DFT results

hexagonal boron nitride, boron-hydrogen pair (B_N–Hᵢ), defect charge +1, lattice constants taken from experiment by r2SCAN meta-GGA => net atomic charge from Bader analysis for one B atom 0.6 Å from the center of the defect -0.39 e, net atomic charge from Bader analysis for one B atom 1.5 Å from the center of the defect 2.10 e, average partial charge from Bader analysis of 2 boron atoms 2.0 Å away from the defect center 1.92 e, average partial charge from Bader analysis of 2 nitrogen atoms 2.4 Å away from the defect center -2.18 e, net atomic charge from Bader analysis for one B atom 2.5 Å from the center of the defect 2.21 e, net atomic charge from Bader analysis for one N atom 2.7 Å from the center of the defect -2.20 e
bare Cu(111), B atom (in BI; bonded to I, and to 3 Cu of the surface) of reacted BI3 (split into BI (on Cu) and 2 × I (on Cu)), coverage 1.14 per nm² by r²SCAN on r²SCAN+rVV10 geometries (remark: other products may be lower) => net Bader charge of the boron atom in the ground state 0.19 e, Q_Bader of B (final state, incl. core-hole charge) -0.74 e, ΔN_Bader of the adsorbate (core-hole state minus ground state, overestimates charge transfer) 1.50
amorphous TiB₂ with one Ti atom replaced by B, site-averaged by r2SCAN meta-GGA (remark: a learned potential made the glass) => Bader effective charge of B, positive for electron loss -0.40 e, volume of the Bader basin of B 9.2 Å3, atomic magnetic moment of B 0 μ_B, minimum interatomic distance to B 1.71 angstrom